Calculated properties

monoclinic Ce$_{6}$B$_{2}$C$_{3}$Br$_{3}$ in P2/m, #10 / DFT (r2SCAN) / reflectance (450 nm) 29 % / reflectance (550 nm) 30 % / reflectance (633 nm) 31 % / reflectance (650 nm) 31 %
YMgCu2 in Fm-3m / DFT (r2SCAN) / reflectance (450 nm) 25 % / reflectance (550 nm) 55 % / reflectance (633 nm) 71 % / reflectance (650 nm) 72 %
orthorhombic IrAu$_{2}$Sn$_{6}$ in Immm, #71 / DFT (r2SCAN) / reflectance (450 nm) 54 % / reflectance (550 nm) 66 % / reflectance (633 nm) 68 % / reflectance (650 nm) 69 %
orthorhombic NiPt$_{3}$ in Pmmm, #47 / DFT (r2SCAN) / reflectance (450 nm) 67 % / reflectance (550 nm) 73 % / reflectance (633 nm) 73 % / reflectance (650 nm) 73 %
NbPd3 in P63/mmc / DFT (r2SCAN) / reflectance (450 nm) 62 % / reflectance (550 nm) 61 % / reflectance (633 nm) 64 % / reflectance (650 nm) 64 %
orthorhombic Zr$_{4}$C$_{2}$As in Cmcm, #63 / DFT (r2SCAN) / reflectance (450 nm) 41 % / reflectance (550 nm) 40 % / reflectance (633 nm) 44 % / reflectance (650 nm) 46 %
rhombohedral LaMgAg$_{4}$In$_{2}$ in R-3m, #166 / DFT (r2SCAN) / reflectance (450 nm) 52 % / reflectance (550 nm) 53 % / reflectance (633 nm) 59 % / reflectance (650 nm) 60 %
LaMg2Cu2 in I4/mmm / DFT (r2SCAN) / reflectance (450 nm) 51 % / reflectance (550 nm) 69 % / reflectance (633 nm) 70 % / reflectance (650 nm) 70 %
tetragonal Ca$_{2}$Pd$_{3}$AuSn$_{4}$ in P-4m2, #115 / DFT (r2SCAN) / reflectance (450 nm) 42 % / reflectance (550 nm) 62 % / reflectance (633 nm) 70 % / reflectance (650 nm) 71 %
tetragonal PdGa$_{8}$ in I4/mmm, #139 / DFT (r2SCAN) / reflectance (450 nm) 86 % / reflectance (550 nm) 87 % / reflectance (633 nm) 87 % / reflectance (650 nm) 87 %
orthorhombic CaLaIr$_{2}$Al in Imm2, #44 / DFT (r2SCAN) / reflectance (450 nm) 44 % / reflectance (550 nm) 45 % / reflectance (633 nm) 49 % / reflectance (650 nm) 50 %
monoclinic In$_{8}$GaBi$_{2}$ in C2/m, #12 / DFT (r2SCAN) / reflectance (450 nm) 79 % / reflectance (550 nm) 80 % / reflectance (633 nm) 80 % / reflectance (650 nm) 80 %
orthorhombic BaMg$_{6}$Sn$_{6}$ in Immm, #71 / DFT (r2SCAN) / reflectance (450 nm) 69 % / reflectance (550 nm) 67 % / reflectance (633 nm) 63 % / reflectance (650 nm) 63 %
cubic Hf$_{4}$Rh$_{7}$Si$_{6}$ in Im-3m, #229 / DFT (r2SCAN) / reflectance (450 nm) 54 % / reflectance (550 nm) 50 % / reflectance (633 nm) 58 % / reflectance (650 nm) 58 %
orthorhombic Hf$_{3}$Rh$_{4}$Cu in Pmmm, #47 / DFT (r2SCAN) / reflectance (450 nm) 48 % / reflectance (550 nm) 50 % / reflectance (633 nm) 49 % / reflectance (650 nm) 49 %
orthorhombic La$_{5}$PdSn$_{2}$ in Pbam, #55 / DFT (r2SCAN) / reflectance (450 nm) 47 % / reflectance (550 nm) 48 % / reflectance (633 nm) 51 % / reflectance (650 nm) 51 %
Ca2Pt7ZnP3 in I-4m2 / DFT (r2SCAN) / reflectance (450 nm) 51 % / reflectance (550 nm) 56 % / reflectance (633 nm) 59 % / reflectance (650 nm) 61 %
tetragonal YNiGe$_{3}$ in I4mm, #107 / DFT (r2SCAN) / reflectance (450 nm) 59 % / reflectance (550 nm) 60 % / reflectance (633 nm) 62 % / reflectance (650 nm) 63 %
tetragonal HfTa$_{2}$Ga$_{4}$ in I4/mmm, #139 / DFT (r2SCAN) / reflectance (450 nm) 49 % / reflectance (550 nm) 47 % / reflectance (633 nm) 53 % / reflectance (650 nm) 53 %
CaAg2AlS4 in I-42m / DFT (r2SCAN) / reflectance (450 nm) 22 % / reflectance (550 nm) 19 % / reflectance (633 nm) 15 % / reflectance (650 nm) 14 %
cubic MgZn in Pm-3m, #221 / DFT (r2SCAN) / reflectance (450 nm) 79 % / reflectance (550 nm) 76 % / reflectance (633 nm) 91 % / reflectance (650 nm) 92 %
tetragonal Hf$_{2}$PdCu in P4/mmm, #123 / DFT (r2SCAN) / reflectance (450 nm) 45 % / reflectance (550 nm) 51 % / reflectance (633 nm) 61 % / reflectance (650 nm) 62 %
orthorhombic MnRh$_{4}$Al$_{3}$ in Pmmm, #47 / DFT (r2SCAN) / reflectance (450 nm) 46 % / reflectance (550 nm) 49 % / reflectance (633 nm) 51 % / reflectance (650 nm) 51 %
LiPuRuRh in F-43m / DFT (r2SCAN) / reflectance (450 nm) 58 % / reflectance (550 nm) 59 % / reflectance (633 nm) 56 % / reflectance (650 nm) 55 %